At the r2SCAN meta-GGA level, monoclinic HfZrTa3NbC6 (space group Cm) (uniaxial strain ∥ [001]: +0.75%) shows a N(E) within ~0.4 eV of EF of 0.288 states/eV per atom, an E_strained − E_unstrained of 0.956 meV per atom and a uniaxial stress σ (positive in tension) of 3.675 GPa.

According to DFT (PBEsol), CoNiB (space group Fmmm) (at 16 GPa) has an average volume per atom of 8.0 A^3/atom.

At the r2SCAN meta-GGA level, monoclinic LaTaO4 (space group P2/c) (uniaxial strain ∥ [001]: +0.5%) shows a calculated VBM–CBM gap of 4.44 eV.

At the DFT (PBEsol) level, monoclinic AgP2 (space group P2_1/c) (+2% biaxial (001) strain at constant perpendicular cell length) (remark: doubtful) shows an electron effective mass of 0.37 m_e.

According to MACE-MPA-0 (machine-learned potential), HfTiO4 (space group Cm) has an average volume per atom of 13.6 A^3/atom.

At the DFT (PBEsol) level, trigonal GaYO3 (space group P3m1) (remark: doubtful) shows a hole conductivity effective mass (directional harmonic mean) of 1.348 m_e.

According to DFT (PBE), alpha-Pt2Si (ε_biax = -1% in the (001) plane) has a softest optical mode frequency at q = 0 (negative if unstable) of 127.3 cm⁻¹.

At the MS2 level, B20 CoSi (ε_biax = +1% in the (001) plane) shows an average volume per atom of 10.6 A^3/atom.

At the PET-OMAD-S (machine-learned potential) level, tetragonal GeBi2Se2Te2 (space group I-4m2) shows a ΔHf of -0.11 eV atom⁻¹.

At the DFT (PBEsol) level, orthorhombic NbW2Mo (space group Pmmm) shows a softest optical mode frequency at q = 0 (negative if unstable) of 154.6 cm⁻¹.

At the DFT (PBEsol) level, rhombohedral Ca2SeTe (space group R3m) shows a softest optical mode frequency at q = 0 (negative if unstable) of 26.56 cm⁻¹.

According to PW91+SOC, orthorhombic AuCu (space group Pmmn) has a N(E) within ~0.2 eV of EF of 0.278 states/eV per atom and a Fermi velocity averaged over the Fermi surface of 10.05 10⁵ m/s.

According to DFT (PBEsol), tetragonal Ag2Cd (space group I4/mmm) (+1.5% biaxial (001) strain at constant perpendicular cell length) (remark: without LO-TO splitting) has a maximum zone-center phonon frequency (no LO-TO splitting) of 128 cm⁻¹.

According to DFT (PBEsol), rocksalt SrS (uniaxial strain ∥ [001]: +2%) (remark: without LO-TO splitting) has a maximum zone-center phonon frequency (no LO-TO splitting) of 187 cm⁻¹. Measurements on unstrained SrS (Fm-3m) find a zone-centre TO phonon of 185 cm⁻¹.

At the DFT (PBE) level, CuPt-ordered Ga2PAs (uniaxial strain ∥ [11-20]: +0.5%) (remark: without LO-TO splitting) shows a maximum zone-center phonon frequency (no LO-TO splitting) of 338 cm⁻¹.

At the DFT-LDA level, hexagonal FeCo2Pd (space group P-6m2) shows a magnetic moment of 1.53 μB/atom.

At the SevenNet-0 (machine-learned potential) level, β-HfMo2O8 shows an average volume per atom of 13.4 A^3/atom.

At the DFT-LDA level, monoclinic TiRuO4 (space group P2_1/c) (ε_biax = +2% in the (010) plane) shows a calculated VBM–CBM gap of 0.00 eV.

According to DFT (PBEsol), CoB (space group Pnma) (-1% uniaxial strain along [100]) has an E_strained − E_unstrained of 0.703 meV per atom and a uniaxial stress σ (positive in tension) of -3.177 GPa.

According to PET-OMat-S (machine-learned potential), fluorite-type Al2Cu (space group Fm-3m) (remark: without LO-TO splitting) has a maximum zone-center phonon frequency (no LO-TO splitting) of 272 cm⁻¹.

According to r2SCAN meta-GGA, orthorhombic AgCoSn2O6 (space group C222) has a highest spin magnetic moment among all atomic sites of 2.960 μ_B.

According to DFT (PBE), PX-phase PbTiO3 (ε_biax = -1.5% in the (001) plane) has an ε⊥ (normal to the (001) plane) of 0.788 %.

At the DFT (PBEsol) level, tetragonal Mg2ScPO2 (space group I4/mmm) (at p = 4 GPa) shows an average volume per atom of 13.0 A^3/atom.

According to DFT (PBEsol), tetragonal BaPbHf2O6 (space group P4/mmm) (ε_biax = -1.5% in the (001) plane) has an average volume per atom of 13.8 A^3/atom.